| Compound | System | Theory | Remark | ¹⁷O quadrupolar coupling constant C_Q [MHz] |
|---|---|---|---|---|
| amorphous InGaZnO4 | O atom (bonded to 1 In, 2 Ga and 1 Zn; 2.85 Å from the defect) at an O vacancy holding two H (charge +2; as one H on metal and a hydroxyl; the missing O was bonded to 1 In, 1 Ga and 1 Zn; nearest metals Zn at 1.9 Å, Ga at 2.0 Å, In at 2.5 Å, Ga at 2.7 Å and Ga at 3.1 Å) | LAK on r²SCAN geometries | such values missed their lab check; a learned potential made the glass | 3.30 |